| compound | symmetry | method | remark | energy of mixing from In2Si2O7 and In2Ge2O7 in the Fd-3m structure [meV/atom] |
|---|---|---|---|---|
| rhombohedral In4SiGe3O14 | #166 | MACE-MPA-0 (machine-learned potential) | doubtful: the cell and its end members may not have kept one structure | -1.192 |